Formula; Space group; Case; Functional; Surface formation energy [J m-2]
Pb4Pt3Ir; P21/m; (011) slab; r2SCAN meta-GGA; 0.86
Nb6I13F; Aea2; (010) slab; r2SCAN+rVV10; 0.13
Hf6Ge11; P1; (03-2) surface; r2SCAN meta-GGA; 1.39
LuNa3F6; Ia-3; (110) slab; r2SCAN meta-GGA; 0.60
WPt8Cu; I4/mmm; (118) surface; r2SCAN meta-GGA; 1.84
Ga6PtK; P4/mmm; (100) slab; r2SCAN+rVV10; 0.92
BeGeO3; R-3c; (01-12) surface; r2SCAN meta-GGA; 1.18
ZrSe; I41md; (110) slab; r2SCAN meta-GGA; 1.41
LuTi8O6; P2/m; (11-3) surface; r2SCAN meta-GGA; 1.48
ordered HfGa0.5Al0.5; P21/c; (011) slab; r2SCAN meta-GGA; 1.95
MoAlBaKO6; F-43m; (210) slab; r2SCAN meta-GGA; 1.01
Sn2MnO5; Cc; (31-4) slab; r2SCAN meta-GGA; 1.17